1. Pb6S2SeTe3 in C2/m, +1.5% biaxial strain in the (001) plane: hybrid DFT (HSE06) calculated E_g 1.00 eV
2. CsRb₂RhO₄ in I4̄m2, No. 119, uniaxially strained by -3% along [001]: DFT-PBEsol calculated E_g 0.00 eV